Within r²SCAN+U+rVV10, VHCl4 in C2/c is found to have a saturation magnetization of 0.16 T.
FeCo2B in Pnma was studied in r2SCAN, where its saturation magnetization equals 1.70 T and its spin polarization at E_F equals -55 %.
La7Ni2Te2 in Imm2 was studied in r2SCAN, where its saturation magnetization equals 0.001 T and its spin polarization at E_F equals 3 %.
Within r²SCAN+U, Na2PbCoO4 in I-4 is found to have a saturation magnetization of 0.30 T.
Sr6Ca2CoFe7O24 in Cmm2 was studied in r²SCAN+U, where its saturation magnetization equals 0.80 T and its spin polarization at E_F equals 98 %.
Fe6ZnGe in P-6m2 was studied in r2SCAN, where its saturation magnetization equals 1.81 T and its spin polarization at E_F equals -15 %.
NaPuWO4(SeO4) in I-4 was studied in r2SCAN, where its saturation magnetization equals 0.37 T.
AgV(SO4)2 in R-3 was studied in r²SCAN+U, where its saturation magnetization equals 0.16 T.